LiBiV$_4$O$_{12}$ (space group #2), at 7.5 gigapascals
functional: r2SCAN
longest distance from Li to its first shell of neighbours: 2.154 Å
change in volume: -7.099 %

K$_4$Li$_2$AsP (space group #38), (001) plane strained biaxially by -1.5%
functional: PBE
longest distance from Li to its first shell of neighbours: 2.489 Å
strain normal to the (001) plane: 1.087 %

LiAgGeS$_3$ (space group #4), (001) plane strained biaxially by -1%
functional: PBE
longest distance from Li to its first shell of neighbours: 2.522 Å
strain normal to the (001) plane: 0.950 %

Li$_5$HfP$_3$ (space group #15), (001) plane strained biaxially by -0.8%
functional: PBE
longest distance from Li to its first shell of neighbours: 3.118 Å
strain normal to the (001) plane: 0.468 %

Li$_4$SnSiP$_4$ (space group #38)
functional: PBEsol
longest distance from Li to its first shell of neighbours: 2.494 Å

Na$_7$LiB$_4$O$_{10}$ (space group #1), (001) plane strained biaxially by -2%
functional: PBE
longest distance from Li to its first shell of neighbours: 2.217 Å
strain normal to the (001) plane: 1.942 %

Li$_2$BiAsF$_{12}$ (space group #2), uniaxially strained by +1% along [001]
functional: PBE
longest distance from Li to its first shell of neighbours: 2.146 Å
mean transverse strain: -0.104 %

monoclinic Li2ZrO3 (space group C2/c), +0.5% biaxial strain in the (001) plane
functional: PBE
longest distance from Li to its first shell of neighbours: 2.456 Å
strain normal to the (001) plane: -0.206 %

LiC (space group Immm), +3% uniaxial strain along [001]
functional: PBE
longest distance from Li to its first shell of neighbours: 2.632 Å
mean transverse strain: -0.403 %

LiNb$_2$O$_5$ (space group #65), uniaxially strained by +2.25% along [010]
functional: r2SCAN
longest distance from Li to its first shell of neighbours: 2.868 Å
mean transverse strain: -0.318 %

LiCo$_3$O$_6$ (space group #12), (001) plane strained biaxially by +1%
functional: PBEsol
longest distance from Li to its first shell of neighbours: 2.180 Å
strain normal to the (001) plane: -0.732 %

Li$_2$CuW$_2$O$_8$ (space group #2), uniaxially strained by -3% along [100]
functional: PBE
longest distance from Li to its first shell of neighbours: 2.225 Å
mean transverse strain: 0.457 %

monoclinic LiBO$_2$, uniaxially strained by -0.75% along [001]
functional: PBEsol
longest distance from Li to its first shell of neighbours: 1.985 Å
mean transverse strain: 0.030 %

LiBiTi2O6 (space group Pmm2)
functional: PBE
longest distance from Li to its first shell of neighbours: 2.022 Å

Na$_5$LiS$_6$ (space group #38), (001) plane strained biaxially by -0.75%
functional: PBE
longest distance from Li to its first shell of neighbours: 2.845 Å
strain normal to the (001) plane: 0.452 %

Li$_6$CoMnN$_4$ (space group #23), (001) plane strained biaxially by +0.75%
functional: PBEsol
remark: doubtful
longest distance from Li to its first shell of neighbours: 2.440 Å
strain normal to the (001) plane: -0.116 %